DFT-r2SCAN predicts that a (110) slab of lanthanum platinum nitride La2PtN2 (I4/mmm, #139) (10.5 Å thin film) has a mean nearest-neighbour (NN) spacing of 2.202 Å, a slab thickness d between the centres of the outermost atoms of 7.819 Å and a shortest nearest-neighbor distance of 2.101 Å. DFT-r2SCAN predicts that Ti2YS4I(101) surface (P4/mmm, #123) (8.3 Å thin film) (remark: doubtful: the cells may differ in a second way, such as a distortion that only some of them made, so their differences needn't come from the stated change) has a mean nearest-neighbour (NN) spacing of 2.424 Å, a slab thickness d between the centres of the outermost atoms of 6.548 Å and a shortest nearest-neighbor distance of 2.302 Å.